Calculated properties

formula, space group, system, theory, remark, result
α-SnO, P4/nmm, "interstitial F, in the growth that favours it most, with chemical potentials relative to the elements of -3.67 eV for F", r2SCAN+rVV10 with HSE06 band edges, an unsure finite-size correction; a lower state may be missing; not checked against measurements, defect formation energy at the valence band maximum (q = +1) 0.98 eV; defect formation energy at the valence band maximum (q = -1) 1.34 eV; defect formation energy with E_F halfway between the VBM and CBM 1.12 eV
zinc blende carborundum, -, "titanium incorporated on the silicon sublattice, optimal growth conditions for doping, Ti at -1.97 eV and Si at -0.59 eV on a chemical-potential scale where the pure elements are 0", r2SCAN with HSE06 band edges, not checked against measurements, defect formation energy at the valence band maximum (q = 0) 2.40 eV; defect formation energy with E_F halfway between the VBM and CBM 2.40 eV
tetragonal rutile stannic oxide, -, "lithium incorporated on the tin sublattice, optimal growth conditions for doping, Li at -2.83 eV and Sn at -3.41 eV on a chemical-potential scale where the pure elements are 0", r2SCAN with HSE06 band edges, not checked against measurements, defect formation energy at the valence band maximum (q = -1) 7.67 eV; defect formation energy at the valence band maximum (q = -2) 9.20 eV; defect formation energy with E_F halfway between the VBM and CBM 6.25 eV
cubic yttrium(III) oxide, Ia3̄, "manganese incorporated on the yttrium sublattice, Wyckoff 8a site with 6 O neighbours, mean distance 2.28 Å, under the most favourable growth conditions, Δμ_Mn = -0.56 eV and Δμ_Y = -4.59 eV relative to the elemental phases", r2SCAN with HSE06 band edges, a lower state may be missing; an unsure finite-size correction; not checked against measurements, defect formation energy at the valence band maximum (q = +4) -0.66 eV
rutile titania, -, "manganese interstitial, optimal growth conditions for doping, Mn at -0.65 eV on a chemical-potential scale where the pure element is 0", r2SCAN with HSE06 band edges, a lower state may be missing; an unsure finite-size correction; not checked against measurements, defect formation energy at the valence band maximum (q = +7) -10.27 eV
h-boron nitride, -, "tantalum incorporated on the boron sublattice, chemical potentials referenced to the elemental phases", hybrid DFT (HSE06), a hybrid suits this metal reservoir poorly; not checked against measurements, defect formation energy at the valence band maximum (q = -2) 15.95 eV
elemental silicon, -, "potassium interstitial, optimal growth conditions for doping, K at -0.28 eV on a chemical-potential scale where the pure element is 0", r2SCAN with HSE06 band edges, a lower state may be missing; not checked against measurements, defect formation energy at the valence band maximum (q = +1) 4.06 eV; defect formation energy with E_F halfway between the VBM and CBM 4.63 eV
tetragonal dizinc stannate, P4₁22, "strontium incorporated on the tin sublattice, optimal growth conditions for doping, Sr at -5.67 eV and Sn at -3.41 eV on a chemical-potential scale where the pure elements are 0", r2SCAN with HSE06 band edges, not checked against measurements, defect formation energy at the valence band maximum (q = 0) 5.52 eV; defect formation energy at the valence band maximum (q = -2) 7.96 eV; defect formation energy with E_F halfway between the VBM and CBM 4.69 eV
gallium(III) nitride, -, "iridium incorporated on the gallium sublattice, optimal growth conditions for doping, Ir at -0.98 eV and Ga at -0.27 eV on a chemical-potential scale where the pure elements are 0", r2SCAN with HSE06 band edges, an unsure finite-size correction; not checked against measurements, defect formation energy at the valence band maximum (q = +3) 3.33 eV
tetragonal barium titanium oxide, -, "zirconium incorporated on the titanium sublattice, optimal growth conditions for doping, Zr at -1.24 eV and Ti at -0.29 eV on a chemical-potential scale where the pure elements are 0", r2SCAN with HSE06 band edges, the perfect host is probably unstable at 0 K; not checked against measurements, defect formation energy at the valence band maximum (q = 0) 0.16 eV; defect formation energy with E_F halfway between the VBM and CBM 0.16 eV
rhombohedral antimony tritelluride, R3̄m, "tantalum incorporated on the antimony sublattice, optimal growth conditions for doping, Ta at -0.84 eV and Sb at 0 eV on a chemical-potential scale where the pure elements are 0", r2SCAN+rVV10 with HSE06 band edges, an unsure finite-size correction; not checked against measurements, defect formation energy at the valence band maximum (q = +2) 0.56 eV; defect formation energy at the valence band maximum (q = +1) 0.86 eV; defect formation energy at the valence band maximum (q = 0) 1.29 eV; defect formation energy with E_F halfway between the VBM and CBM 0.99 eV
B20 ruthenium monosilicide, -, "tin incorporated on the silicon sublattice, optimal growth conditions for doping, Sn at -0.25 eV and Si at -1.32 eV on a chemical-potential scale where the pure elements are 0", r2SCAN with HSE06 band edges, an unsure finite-size correction; the defect may not keep this charge in a larger cell; not checked against measurements, defect formation energy at the valence band maximum (q = -2) 2.59 eV
alpha-Ga2O3, R-3c, "Mn on Ga's site, in the growth that favours it most, with chemical potentials relative to the elements of -2.46 eV for Mn and -2.29 eV for Ga", r2SCAN with HSE06 band edges, the defect may not keep this charge in a larger cell; an unsure finite-size correction; not checked against measurements, defect formation energy at the valence band maximum (q = +4) -2.79 eV
rhombohedral lead zirconate titanate 50/50, R3m, "nitrogen incorporated on the oxygen sublattice, site 9b, coordination shell 1 Zr + 1 Ti + 1 Pb, d_avg = 2.19 Å, growth where it forms most readily, μ_N − μ_N(element) = -1.03 eV, μ_O − μ_O(element) = -2.49 eV", r2SCAN with HSE06 band edges, an unsure finite-size correction; not checked against measurements, defect formation energy at the valence band maximum (q = +5) -2.40 eV
monoclinic tungstic oxide, P2₁/c, "sulfur incorporated on the oxygen sublattice, at the 4e position coordinated by 2 W atoms, mean bond length 1.97 Å, optimal growth conditions for incorporation, with S and O chemical potentials of 0 and -2.18 eV referenced to the pure elements", r2SCAN with HSE06 band edges, a lower state may be missing; not checked against measurements, defect formation energy at the valence band maximum (q = +5) -8.87 eV; defect formation energy at the valence band maximum (q = +4) -7.48 eV; defect formation energy at the valence band maximum (q = +1) -0.50 eV; defect formation energy at the valence band maximum (q = 0) 1.43 eV
zinc-blende GaAs, F-43m, "N on As's site, in the growth that favours it most, with chemical potentials relative to the elements of -1.03 eV for N and -0.64 eV for As", r2SCAN with HSE06 band edges, not checked against measurements, defect formation energy at the valence band maximum (q = 0) 1.80 eV; defect formation energy at the valence band maximum (q = -1) 3.28 eV; defect formation energy with E_F halfway between the VBM and CBM 1.80 eV
hexagonal La2O3, P-3m1, "C on O's site, on the 1a site with 6 La + 6 O neighbours at a mean 2.94 Å, with the pure elements as reservoirs", hybrid DFT (HSE06), an unsure finite-size correction; not checked against measurements, defect formation energy at the valence band maximum (q = +6) -7.44 eV
zinc blende cadmium(II) sulfide, F4̄3m, "chromium interstitial, optimal growth conditions for doping, Cr at -0.35 eV on a chemical-potential scale where the pure element is 0", r2SCAN with HSE06 band edges, a lower state may be missing; the defect may not keep this charge in a larger cell; an unsure finite-size correction; not checked against measurements, defect formation energy at the valence band maximum (q = +4) -0.86 eV
hexagonal cadmium(II) selenide, -, "hydrogen interstitial, optimal growth conditions for doping, H at -0.71 eV on a chemical-potential scale where the pure element is 0", r2SCAN+rVV10 with HSE06 band edges + a hydrogenic model with r2SCAN's band mass, not checked against measurements, defect formation energy at the valence band maximum (q = 0) 2.16 eV
GeSi3, P-4m2, "Au on Si's site, an ordered alloy, on the 2g site with 2 Si + 2 Ge neighbours at a mean 2.38 Å, in the growth that favours it most, with chemical potentials relative to the elements of -0.02 eV for Au and 0 eV for Si", r2SCAN with HSE06 band edges, the defect may not keep this charge in a larger cell; not checked against measurements, defect formation energy at the valence band maximum (q = -2) 3.80 eV
cubic dicopper oxide, Pn3̄m, "calcium incorporated on the copper sublattice, optimal growth conditions for doping, Ca at -4.92 eV and Cu at 0 eV on a chemical-potential scale where the pure elements are 0", r2SCAN with HSE06 band edges, not converged with the cell's size; not checked against measurements, defect formation energy at the valence band maximum (q = +1) 0.90 eV; defect formation energy with E_F halfway between the VBM and CBM 1.91 eV
monoclinic ordered Ga₀.₁₂₅Al₀.₈₇₅N, Cm, "carbon interstitial, ordered alloy, under the most favorable growth conditions for the defect, Δμ_C = 0 eV relative to the elemental phase", r2SCAN with HSE06 band edges, a lower state may be missing; not checked against measurements, defect formation energy at the valence band maximum (q = +2) 1.83 eV; defect formation energy at the valence band maximum (q = +1) 3.72 eV; defect formation energy at the valence band maximum (q = 0) 6.69 eV; defect formation energy at the valence band maximum (q = -1) 10.25 eV; defect formation energy at the valence band maximum (q = -2) 14.79 eV; defect formation energy with E_F halfway between the VBM and CBM 6.34 eV
indium(III) arsenide, -, "selenium incorporated on the arsenic sublattice, optimal growth conditions for doping, Se at -1.31 eV and As at -0.72 eV on a chemical-potential scale where the pure elements are 0", r2SCAN+rVV10 with HSE06 band edges + a hydrogenic model with r2SCAN's band mass, not checked against measurements, defect formation energy at the valence band maximum (q = 0) -0.09 eV
cubic dysprosium(III) oxide, Ia3̄, "silicon interstitial, optimal growth conditions for doping, Si at 0 eV on a chemical-potential scale where the pure element is 0", r2SCAN with HSE06 band edges, a lower state may be missing; the guest's 4f shell is frozen; not checked against measurements, defect formation energy at the valence band maximum (q = +2) -3.74 eV; defect formation energy at the valence band maximum (q = +1) 0.74 eV; defect formation energy at the valence band maximum (q = 0) 4.68 eV
paratellurite (tellurium(IV) oxide), -, "indium incorporated on the tellurium sublattice, optimal growth conditions for doping, In at -3.34 eV and Te at -0.97 eV on a chemical-potential scale where the pure elements are 0", r2SCAN with HSE06 band edges, not checked against measurements, defect formation energy at the valence band maximum (q = -1) 3.40 eV; defect formation energy at the valence band maximum (q = -2) 6.90 eV; defect formation energy at the valence band maximum (q = -3) 9.77 eV; defect formation energy with E_F halfway between the VBM and CBM 1.32 eV
rhombohedral aluminum trifluoride, -, "silicon incorporated on the fluorine sublattice, optimal growth conditions for doping, Si at 0 eV and F at -5.17 eV on a chemical-potential scale where the pure elements are 0", r2SCAN with HSE06 band edges, an unsure finite-size correction; not checked against measurements, defect formation energy at the valence band maximum (q = +3) -10.55 eV; defect formation energy at the valence band maximum (q = +2) -5.87 eV; defect formation energy at the valence band maximum (q = -3) 34.22 eV
tetragonal hafnium dioxide, P4₂/nmc, "tungsten interstitial, optimal growth conditions for doping, W at 0 eV on a chemical-potential scale where the pure element is 0", r2SCAN with HSE06 band edges, a lower state may be missing; not checked against measurements, defect formation energy at the valence band maximum (q = +4) -8.20 eV; defect formation energy at the valence band maximum (q = +3) -4.99 eV; defect formation energy at the valence band maximum (q = +2) -1.86 eV
β-trisilicon tetranitride, -, "tantalum interstitial, chemical potentials referenced to the elemental phases", hybrid DFT (HSE06), a lower state may be missing; a hybrid suits this metal reservoir poorly; not checked against measurements, defect formation energy at the valence band maximum (q = -1) 12.09 eV
hafnon (hafnium orthosilicate), -, "lanthanum incorporated on the hafnium sublattice, optimal growth conditions for doping, La at -8.46 eV and Hf at -9.45 eV on a chemical-potential scale where the pure elements are 0", r2SCAN with HSE06 band edges, not checked against measurements, defect formation energy at the valence band maximum (q = -1) 4.47 eV; defect formation energy with E_F halfway between the VBM and CBM 0.85 eV
orthorhombic lead zirconium oxide, -, "yttrium incorporated on the lead sublattice, 4h lattice site, 8-fold coordinated by oxygen, mean distance 2.73 Å, best-case growth for forming this defect, yttrium chemical potential at -6.21 eV and lead at 0 eV with respect to their elemental values", r2SCAN with HSE06 band edges, not checked against measurements, defect formation energy at the valence band maximum (q = +1) -1.47 eV; defect formation energy at the valence band maximum (q = -1) 5.64 eV; defect formation energy with E_F halfway between the VBM and CBM 0.45 eV
orthorhombic ordered Hf₀.₅Zr₀.₅O₂, Cmmm, "erbium incorporated on the hafnium sublattice, optimal growth conditions for doping, Er at -8.1 eV and Hf at -9.21 eV on a chemical-potential scale where the pure elements are 0", r2SCAN with HSE06 band edges + a polaron self-interaction correction, the host itself is unstable; the chemical potentials are unsure; the guest's 4f shell is frozen; not checked against measurements, defect formation energy at the valence band maximum (q = 0) 1.92 eV
orthorhombic tritantalum pentanitride, -, "chromium interstitial, μ_Cr = -0.73 eV referenced to elemental Cr", r2SCAN with HSE06 band edges, a lower state may be missing; not checked against measurements, defect formation energy at the valence band maximum (q = +4) -4.03 eV; defect formation energy at the valence band maximum (q = +3) -3.60 eV; defect formation energy at the valence band maximum (q = +2) -2.49 eV; defect formation energy at the valence band maximum (q = +1) -0.40 eV; defect formation energy at the valence band maximum (q = -2) 7.11 eV; defect formation energy with E_F halfway between the VBM and CBM -0.22 eV